First-principles data

| formula | case | method | remark | result |
|---|---|---|---|---|
| α-cristobalite SiO2(101) slab terminated by 4.9 single Si–OH groups per nm² of surface | etch step (*O)3SiCl + HCl(g) → (*O)2SiCl2 + *OH (HCl breaking the Si-O back bond), supercell cross-section 1.63 nm² | r2SCAN+rVV10 | - | interatomic distance between the newly bonded Si and Cl atoms in the product 2.04 Å; interatomic distance between the newly bonded O and H atoms in the product 0.96 Å |
| Si0.5Ge0.5(100)-(2×1) with one Cl per dimer atom | etch step (*Ge)(*GeCl)(*Si)SiCl + Cl2(g) → (*Ge)(*GeCl)SiCl2 + *SiCl (Cl2 breaking the Si-Si back bond), 1.22 nm^2 surface supercell | r2SCAN+rVV10 | one random arrangement of the alloy | length of the new Si-Cl bond in the product (shorter of two) 2.06 Å; length of the new Si-Cl bond in the product (longer of two) 2.11 Å |
| Si(100)(2×1)-H, one H atop each dimer atom | etch step (*Si)2(*SiH)SiCl + Cl(g) → Si-Cl-Si, with the radical bridging the two atoms whose bond has parted (Cl• breaking the Si-Si dimer bond), 1.18 nm^2 surface supercell | r2SCAN+rVV10 | its electronic state is in doubt | new silicon–chlorine bond length in the product 2.33 Å |
| 4H-SiC(0001), with one H on each top Si atom | reaction Si-H* + MoOCl4 → Si-Cl* + MoHOCl3, 0.98 nm² cell | r2SCAN+rVV10 | on the hexagonally stacked one of this polytype's two terraces | interatomic distance across the newly formed Si–Cl bond in the relaxed product 2.07 Å |